We ran harmonic transition-state theory on optB88-vdW//rev-vdW-DF2 on the reaction Si2H6* → 2 SiH3* on Si-terminated MnP-type RhSi(011) (axes b < a < c) (remark: the same calculation in rev-vdW-DF2 missed its lab check on barriers; the barrier may be far too high, as the path may not begin at the reactant's lowest pose; only an estimate, as no saddle converged) and found that its lg(k_fwd/s⁻¹) at 200 °C is 7.3, its lg(k_fwd/s⁻¹) at 300 °C is 8.6, its lg(k_fwd/s⁻¹) at 400 °C is 9.5, its log10(k_rev/s⁻¹) at 300 °C, per site at unit coverages is -3.6 and its log10 of the reaction probability per gas-surface collision at 300 °C is -2.1.

When the reaction CH3C(O)NCH2* + O* → CH3C(O)NCH* + OH* on Rh(111) is calculated with harmonic transition-state theory on optB88-vdW//rev-vdW-DF2 (remark: the same calculation in rev-vdW-DF2 missed its lab check on barriers), the log10 of the site-normalized forward rate constant in s⁻¹ at unit coverages, 200 °C is -1.5, the log10 of the site-normalized forward rate constant in s⁻¹ at unit coverages, 300 °C is 1.2, the log10 of the site-normalized forward rate constant in s⁻¹ at unit coverages, 400 °C is 3.0 and the log10(k_rev/s⁻¹) at 300 °C, per site at unit coverages is 4.2.

When the reaction Ni(Me-amd)* + H* → Ni* + HMe-amd* on Si-terminated NiSi2(111) (HMe-amd: N,N'-dimethylacetamidine, Me-amd: N,N'-dimethylacetamidinate) is calculated with harmonic transition-state theory on RPBE//rev-vdW-DF2, the log10 of the site-normalized forward rate constant in s⁻¹ at unit coverages, 200 °C is -2.9, the log10 of the site-normalized forward rate constant in s⁻¹ at unit coverages, 300 °C is -0.1, the log10 of the site-normalized forward rate constant in s⁻¹ at unit coverages, 400 °C is 1.9 and the log10(k_rev/s⁻¹) at 300 °C, per site at unit coverages is 6.4.

We ran harmonic transition-state theory on rev-vdW-DF2 on the reaction TiBr4* + AlCl2* → AlBrCl2* + TiBr3* on the Al-terminated Al3Ti(110) surface (remark: this method missed its lab check on barriers; the program warned about an electronic state) and found that its log10 of the site-normalized forward rate constant in s⁻¹ at unit coverages, 200 °C is 9.7, its log10 of the site-normalized forward rate constant in s⁻¹ at unit coverages, 300 °C is 10.1, its log10 of the site-normalized forward rate constant in s⁻¹ at unit coverages, 400 °C is 10.5 and its log10(k_rev/s⁻¹) at 300 °C, per site at unit coverages is 10.4.

We ran harmonic transition-state theory on RPBE//rev-vdW-DF2 on IrF(ads) → Ir(ads) + F(ads) on O-covered Ir(211) (11.0 O atoms/nm²) (simulation cell of 1.09 nm² in the surface plane) (remark: the layer rearranges into a higher form than its reference, and a lower one may exist; the barrier may be too high, as the path starts above the reactants' lowest state; the search may have missed a lower arrangement of the layer) and found that its lg(k_fwd/s⁻¹) at 200 °C is 5.3, its lg(k_fwd/s⁻¹) at 300 °C is 6.5 and its lg(k_fwd/s⁻¹) at 400 °C is 7.3.

We ran harmonic transition-state theory on rev-vdW-DF2 on the Co(0001)-mediated dissociation SiHN(C(CH3)(NCH(CH3)2))(CH(CH3)2)_ad → SiN(C(CH3)(NCH(CH3)2))(CH(CH3)2)_ad + H_ad (remark: this method missed its lab check on barriers) and found that its lg(k_fwd/s⁻¹) at 200 °C is 8.1, its lg(k_fwd/s⁻¹) at 300 °C is 8.8, its lg(k_fwd/s⁻¹) at 400 °C is 9.3 and its log10(k_rev/s⁻¹) at 300 °C, per site at unit coverages is 5.7.

When N(CH3)2* dissociation to CH3NCH2* + H* on the Al3Sc(111) surface exposing both Al and Sc is calculated with harmonic transition-state theory on rev-vdW-DF2 (remark: this method missed its lab check on barriers), the lg(k_fwd/s⁻¹) at 200 °C is 6.2, the lg(k_fwd/s⁻¹) at 300 °C is 7.3, the lg(k_fwd/s⁻¹) at 400 °C is 8.2 and the log10(k_rev/s⁻¹) at 300 °C, per site at unit coverages is 2.5.

When the reaction iPr-amd* + O* → CH3CH(CH3)NC(CH3)NC(CH3)CH3* + OH* on Cu(111) (iPr-amd: N,N'-diisopropylacetamidinate) is calculated with harmonic transition-state theory on r2SCAN+rVV10//rev-vdW-DF2 (remark: the same calculation in rev-vdW-DF2 missed its lab check on barriers), the log10 of the site-normalized forward rate constant in s⁻¹ at unit coverages, 200 °C is 3.6, the log10 of the site-normalized forward rate constant in s⁻¹ at unit coverages, 300 °C is 5.2, the log10 of the site-normalized forward rate constant in s⁻¹ at unit coverages, 400 °C is 6.4 and the log10(k_rev/s⁻¹) at 300 °C, per site at unit coverages is 4.6.

We ran harmonic transition-state theory on rev-vdW-DF2 on the reaction BHF2* → BHF* + F* on Mo(111) (remark: this method missed its lab check on barriers) and found that its lg(k_fwd/s⁻¹) at 200 °C is 10.1, its lg(k_fwd/s⁻¹) at 300 °C is 10.6, its lg(k_fwd/s⁻¹) at 400 °C is 10.9, its log10(k_rev/s⁻¹) at 300 °C, per site at unit coverages is 6.8 and its log10 of the reaction probability per gas-surface collision at 300 °C is 0.0.

When the surface reaction CH2CCHCCH_ads → CH2CCHC_ads + CH_ads at the Ni/Si-terminated (111) surface of NiSi is calculated with harmonic transition-state theory on r2SCAN+rVV10//rev-vdW-DF2 (remark: the same calculation in rev-vdW-DF2 missed its lab check on barriers; the saddle has no imaginary mode on a rigid slab; a much lower path may exist), the lg(k_fwd/s⁻¹) at 200 °C is -8.7, the lg(k_fwd/s⁻¹) at 300 °C is -4.9, the lg(k_fwd/s⁻¹) at 400 °C is -2.3, the log10(k_rev/s⁻¹) at 300 °C, per site at unit coverages is -1.7 and the log10 of the reaction probability per gas-surface collision at 300 °C is 0.0.

When the loss of one H atom from adsorbed CH3CH2OH to the Ni(111) surface, leaving CH3CHOH* and H* is calculated with harmonic transition-state theory on RPBE//rev-vdW-DF2, the lg(k_fwd/s⁻¹) at 200 °C is 5.2, the lg(k_fwd/s⁻¹) at 300 °C is 6.5, the lg(k_fwd/s⁻¹) at 400 °C is 7.5, the log10(k_rev/s⁻¹) at 300 °C, per site at unit coverages is 9.8 and the log10 of the reaction probability per gas-surface collision at 300 °C is -10.8.

We ran harmonic transition-state theory on optB88-vdW//rev-vdW-DF2 on the reaction Ru(Me-amd)2* → Ru(CH3NC(CH2)NCH3)(Me-amd)* + H* on Ru(10-11) (Me-amd: N,N'-dimethylacetamidinate) (remark: the same calculation in rev-vdW-DF2 missed its lab check on barriers) and found that its lg(k_fwd/s⁻¹) at 200 °C is 10.5, its lg(k_fwd/s⁻¹) at 300 °C is 10.9, its lg(k_fwd/s⁻¹) at 400 °C is 11.2 and its log10(k_rev/s⁻¹) at 300 °C, per site at unit coverages is 6.6.

When the elementary step SiCl2N(CH3)2* + * → SiClN(CH3)2* + Cl* on tetragonal MoSi2(112) with Si termination is calculated with harmonic transition-state theory on r2SCAN+rVV10//rev-vdW-DF2 (remark: the same calculation in rev-vdW-DF2 missed its lab check on barriers), the lg(k_fwd/s⁻¹) at 200 °C is 10.0, the lg(k_fwd/s⁻¹) at 300 °C is 10.5, the lg(k_fwd/s⁻¹) at 400 °C is 10.9 and the log10(k_rev/s⁻¹) at 300 °C, per site at unit coverages is 9.0.

We ran harmonic transition-state theory on optB88-vdW//rev-vdW-DF2 on the reaction Ta(NH)Br2* → Ta(HBr)NBr* on N-terminated ε-TaN(10-11) (remark: the same calculation in rev-vdW-DF2 missed its lab check on barriers; only an estimate, as no saddle converged) and found that its lg(k_fwd/s⁻¹) at 200 °C is -12.5, its lg(k_fwd/s⁻¹) at 300 °C is -7.9, its lg(k_fwd/s⁻¹) at 400 °C is -4.6 and its log₁₀ of the backward rate constant kb (s⁻¹) at 300 °C is 10.4.

When CH4* dissociation to CH3* + H* on the CoAl(110) surface exposing both Al and Co is calculated with harmonic transition-state theory on RPBE//rev-vdW-DF2, the lg(k_fwd/s⁻¹) at 200 °C is 2.0, the lg(k_fwd/s⁻¹) at 300 °C is 3.5, the lg(k_fwd/s⁻¹) at 400 °C is 4.6, the log10(k_rev/s⁻¹) at 300 °C, per site at unit coverages is 5.5 and the log10 of the reaction probability per gas-surface collision at 300 °C is -9.6.

We ran harmonic transition-state theory on optB88-vdW//rev-vdW-DF2 on the reaction Mo((CH3)3CN)2(NH2)* → Mo((CH3)3CN)2(NH)* + H* on Mo/N-terminated β-Mo2N(001) (remark: the same calculation in rev-vdW-DF2 missed its lab check on barriers; the program warned about an electronic state) and found that its lg(k_fwd/s⁻¹) at 200 °C is 3.3, its lg(k_fwd/s⁻¹) at 300 °C is 5.2, its lg(k_fwd/s⁻¹) at 400 °C is 6.5 and its log10(k_rev/s⁻¹) at 300 °C, per site at unit coverages is 3.2.